Simulation summary

With r²SCAN+rVV10, we obtain for monoclinic C10H19N2O4P (P21, monoclinic) a C 2p orbital occupancy per atom of 2.8, a barycentre of the filled part of the C 2p band referenced to the valence band edge Ev of -4.28 eV, a H 1s orbital occupancy per atom of 0.7, a barycentre of the filled part of the H 1s band referenced to the valence band edge Ev of -4.73 eV, a P 3p orbital occupancy per atom of 1.8 and a barycentre of the filled part of the P 3p band referenced to the valence band edge Ev of -6.39 eV.
With r2SCAN, we obtain for orthorhombic Ir2RhZn8 (Immm, orthorhombic) a Rh 4d orbital occupancy per atom of 8.8, an occupied Rh 4d band centre relative to EF of -2.50 eV, an Ir 5d orbital occupancy per atom of 8.7, an occupied Ir 5d band centre relative to EF of -2.51 eV, a Zn 3d orbital occupancy per atom of 10 and an occupied Zn 3d band centre relative to EF of -7.40 eV.
Calculations on tetragonal CaK8Te6 (I-42m, tetragonal) with r²SCAN+rVV10 yield a K 3p orbital occupancy per atom of 6.0, an occupied K 3p band centre relative to EF of -13.61 eV, a Te 5s orbital occupancy per atom of 1.8, an occupied Te 5s band centre relative to EF of -9.20 eV, a Te 5p orbital occupancy per atom of 5.2 and an occupied Te 5p band centre relative to EF of -0.73 eV.
With r2SCAN, we obtain for hexagonal BBi3Zr5 (P63/mcm, hexagonal) a Zr 4d orbital occupancy per atom of 3.2, an occupied Zr 4d band centre relative to EF of -2.31 eV, a B 2p orbital occupancy per atom of 2.5, an occupied B 2p band centre relative to EF of -2.56 eV, a Bi 6s orbital occupancy per atom of 1.6 and an occupied Bi 6s band centre relative to EF of -12.08 eV.
Calculations on rhombohedral Nb7Rh (R-3m, rhombohedral) with r2SCAN yield a Nb 4d orbital occupancy per atom of 4.2, an occupied Nb 4d band centre relative to EF of -1.86 eV, a Rh 4d orbital occupancy per atom of 8.1 and an occupied Rh 4d band centre relative to EF of -3.08 eV.
With r2SCAN, we obtain for orthorhombic strontium sulfite (Pnma, orthorhombic) a S 3p orbital occupancy per atom of 2.1, a barycentre of the filled part of the S 3p band referenced to the valence band edge Ev of -5.26 eV, an O 2p orbital occupancy per atom of 5.0 and a barycentre of the filled part of the O 2p band referenced to the valence band edge Ev of -3.32 eV.
With r2SCAN, we obtain for In3Sn2 (R-3m) a Sn 5p orbital occupancy per atom of 2.3 and an occupied Sn 5p band centre relative to EF of -3.36 eV.
With r²SCAN+rVV10, we obtain for cubic indium monotelluride (Pm-3m, cubic) an In 5s orbital occupancy per atom of 1.6, an occupied In 5s band centre relative to EF of -4.10 eV, an In 5p orbital occupancy per atom of 1.4, a Te 5s orbital occupancy per atom of 1.8, an occupied Te 5s band centre relative to EF of -10.88 eV and a Te 5p orbital occupancy per atom of 4.2.
With r2SCAN, we obtain for hexagonal AlFeNb (P-62m, hexagonal) a Nb 4d orbital occupancy per atom of 4.4, an occupied Nb 4d band centre relative to EF of -2.44 eV, a Fe 3d orbital occupancy per atom of 6.8, an occupied Fe 3d band centre relative to EF of -2.26 eV, an Al 3p orbital occupancy per atom of 2.3 and an occupied Al 3p band centre relative to EF of -3.24 eV.
With r²SCAN+rVV10, we obtain for triclinic C8H4Cl12CuN6 (P-1, triclinic) a Cu 3d orbital occupancy per atom of 9.3, a barycentre of the filled part of the Cu 3d band referenced to the valence band edge Ev of -2.71 eV, a C 2p orbital occupancy per atom of 1.9, a barycentre of the filled part of the C 2p band referenced to the valence band edge Ev of -6.84 eV, a N 2p orbital occupancy per atom of 3.8 and a barycentre of the filled part of the N 2p band referenced to the valence band edge Ev of -4.78 eV.
With r²SCAN+rVV10, we obtain for orthorhombic Cl5CsHgK2 (Immm, orthorhombic) a Cs 5p orbital occupancy per atom of 6.0, a barycentre of the filled part of the Cs 5p band referenced to the valence band edge Ev of -6.78 eV, a K 3p orbital occupancy per atom of 6.0, a barycentre of the filled part of the K 3p band referenced to the valence band edge Ev of -11.95 eV, a Hg 5d orbital occupancy per atom of 10 and a barycentre of the filled part of the Hg 5d band referenced to the valence band edge Ev of -5.42 eV.
Calculations on monoclinic C2H9Cl2NNiO4 (P21, monoclinic) with r²SCAN+U+rVV10 yield a C 2p orbital occupancy per atom of 2.3, a barycentre of the filled part of the C 2p band referenced to the valence band edge Ev of -5.59 eV, an O 2p orbital occupancy per atom of 4.9, a barycentre of the filled part of the O 2p band referenced to the valence band edge Ev of -3.96 eV, a Cl 3p orbital occupancy per atom of 5.6 and a barycentre of the filled part of the Cl 3p band referenced to the valence band edge Ev of -1.44 eV.
Calculations on trigonal BiInSr (P3m1, trigonal) with r²SCAN+rVV10 yield an In 5s orbital occupancy per atom of 1.5, a barycentre of the filled part of the In 5s band referenced to the valence band edge Ev of -5.31 eV, an In 5p orbital occupancy per atom of 2.1, a barycentre of the filled part of the In 5p band referenced to the valence band edge Ev of -2.70 eV, a Bi 6s orbital occupancy per atom of 1.7 and a barycentre of the filled part of the Bi 6s band referenced to the valence band edge Ev of -11.31 eV.
With r2SCAN, we obtain for monoclinic Ba2InRh2 (C2/c, monoclinic) a Ba 5p orbital occupancy per atom of 5.9, an occupied Ba 5p band centre relative to EF of -13.62 eV, a Rh 4d orbital occupancy per atom of 8.7, an occupied Rh 4d band centre relative to EF of -1.77 eV, an In 5s orbital occupancy per atom of 1.5 and an occupied In 5s band centre relative to EF of -5.64 eV.
With r²SCAN+rVV10, we obtain for monoclinic BrO5Rb11 (C2/m, monoclinic) a Rb 4p orbital occupancy per atom of 6.0, a barycentre of the filled part of the Rb 4p band referenced to the valence band edge Ev of -11.32 eV, an O 2p orbital occupancy per atom of 5.4, a barycentre of the filled part of the O 2p band referenced to the valence band edge Ev of -0.45 eV, a Br 4p orbital occupancy per atom of 5.7 and a barycentre of the filled part of the Br 4p band referenced to the valence band edge Ev of -3.97 eV.
With r²SCAN+rVV10, we obtain for RbKNa2Br4 (P2/m) a Rb 4p orbital occupancy per atom of 6.0, a barycentre of the filled part of the Rb 4p band referenced to the valence band edge Ev of -8.81 eV, a K 3p orbital occupancy per atom of 6.0, a barycentre of the filled part of the K 3p band referenced to the valence band edge Ev of -11.68 eV, a Br 4p orbital occupancy per atom of 5.8 and a barycentre of the filled part of the Br 4p band referenced to the valence band edge Ev of -0.67 eV.